Calculated properties

We ran r²SCAN on an O atom (bonded to 1 In, 1 Ga and 1 Zn at 1.85 to 2.12 Å) in amorphous InGaZnO<sub>4</sub> with a low mass density of 5.24 g cm⁻³ (defect-free, quenched sample 5) (remark: such values missed their lab check; a learned potential made the glass) and found that its ¹⁷O NMR quadrupolar coupling parameter C_Q is 5.49 MHz and its electric field gradient asymmetry parameter is 0.30.
When the adsorbed product of the step O-Mo(NtBu)2(NMe2)* → O-Mo(NtBu)(NMe2)(NH)* + Me2C=CH2 (earlier: Mo(NtBu)2(NMe2)2 binds at O-H and loses NMe2 as HNMe2) on α-cristobalite SiO<sub>2</sub>(101) surface with 4.9 single silanol groups per nm² (coverage 0.61 per nm²) is calculated with r²SCAN on r²SCAN+rVV10 geometries (remark: the product may have lower forms), the adsorption-induced vacuum level shift ΔE<sub>vac</sub> (relative to the surface without adsorbate) is -0.70 eV.